DFT results

second intermediate in the aqueous cleavage of the Si-As bond of Si(OH)3-AsH2 (a cluster model of arsenic-doped silicon) by HF2⁻, 3 further explicit waters, etchant at 1 mol/L, associative path; at this point: with the bond broken and a new group on the center / ωB97M-V/SMD//B3LYP-D4 / IAO charge on the leaving As -0.67 e